Calculated properties

- HfZrO4 (space group P-4m2): r2SCANh theoretical band gap 5.77 eV
- orthorhombic TeO<sub>2</sub> (space group P2<sub>1</sub>2<sub>1</sub>2<sub>1</sub>, #19): r2SCAN+D4 net magnetic moment 0.00 μB/atom